amorphous indium zinc oxide (1:5 In:Zn) with one O replaced by F, averaged over sites by HISS (remark: a learned potential made the glass; not checked against measurements; the sites that gave a value needn't be typical; some of the neutral vacancies are shallow in r2SCAN, and may ionise in a larger cell) => Fermi level, counted upwards from the conduction band minimum, at which the ion takes two electrons and parts into a neutral O vacancy and a distant ion (charge +1) 0.54 eV
tetragonal germanium dioxide, pair made of silicon replacing germanium and a germanium vacancy, charge -2, spin 1, about C1 symmetry, nucleus: O with 1 Si at 1.80 Å and 2 Ge at 1.90 to 1.96 Å, 6.33 Å from the atom with the most spin by DFT-HSE06 => ¹⁷O principal hyperfine coupling constant (smallest in magnitude) -3.70 MHz, ¹⁷O HFC principal value Aii (second largest in magnitude) -3.95 MHz, ¹⁷O HFC principal value Aii (greatest in magnitude) -33.8 MHz, core-polarization contribution to the ¹⁷O isotropic hyperfine coupling constant 8.26 MHz
H2* + Br* → HBr* + H* at the Mo/Si-terminated (110) facet of tetragonal MoSi2 by r²SCAN+rVV10//rev-vdW-DF2 (remark: the same calculation in rev-vdW-DF2 missed its lab check; the top lies below the separated reactants or products) => activation barrier with respect to the separately adsorbed reactants 1.46 eV
(-111) crystal plane of beta-phase ZrF4, as a surface, ligand transfer F* + Ga(CH3)3 → CH3* + GaF(CH3)2, which hands CH3 to a top Zr atom (originally bonded to 6 F), 1.80 nm² supercell by HSE06-D3(BJ)//r²SCAN+rVV10 (remark: r2SCAN+rVV10 missed its lab check on barriers; a higher saddle may lie on the way; a lower path may exist) => activation energy from the adsorbed state 0.57 eV, relative energy of the transition state, with the separated reactants as zero -0.08 eV, Ea,rev (from the adsorbed products) 0.44 eV
Ge(110) capped by a monolayer of F, one on each topmost Ge, etch step (*Ge)GeF3 + Br(g) → *Ge• + GeBrF3(g) (Br• breaking the last Ge-Ge back bond; once the site has reacted with 2 F2), 1.36 nm² supercell by transition-state theory on rev-vdW-DF2//r²SCAN+rVV10 (remark: r2SCAN+rVV10 missed its lab check on barriers; semilocal DFT tends to lower or remove radicals' barriers) => log10 of the first-order rate constant in s⁻¹ for reaction of the adsorbed reactant at 25 °C 10.0, log10 of the first-order rate constant in s⁻¹ for reaction of the adsorbed reactant at 250 °C 11.0
gaseous AlF(NH2), name: amidofluoroaluminium by binary-encounter-Bethe (BEB) theory on G0W0 levels//ωB97X-D3(BJ) (remark: not checked against measurements) => electron-impact total ionization cross section (TICS) at 10 eV 0.149 Å², electron-impact total ionization cross section (TICS) at 12 eV 0.562 Å², electron-impact total ionization cross section (TICS) at 15 eV 1.20 Å², electron-impact total ionization cross section (TICS) at 20 eV 2.64 Å², electron-impact total ionization cross section (TICS) at 30 eV 4.66 Å², electron-impact total ionization cross section (TICS) at 50 eV 6.35 Å²
the reaction HfF2* → HfF* + F* on Si-terminated HfSi(210) (axes b < c < a) by r²SCAN+rVV10//rev-vdW-DF2 (remark: this method puts whole depositions too far uphill) => reaction energy for separately adsorbed reactants and products 1.14 eV
hexagonal La2O3 (space group P-3m1), F on O's site next to a vacancy of O, charge -1, spin 1, on the O site with 6 La at a mean 2.73 Å and the O site with 4 La at a mean 2.39 Å, about Cs symmetry, nucleus: La with 6 O at 2.31 to 2.75 Å and 1 F at 2.93 Å, 3.71 Å from the atom with the most spin by PBEsol on HSE06 geometries (remark: hardly checked against measurements for such a metal; the orbital term is left out, and may be large; the isotropic part lacks core polarization) => A_iso(¹³⁹La) 64.9 MHz, b(¹³⁹La) (A∥ = a_iso + 2b) 7.48 MHz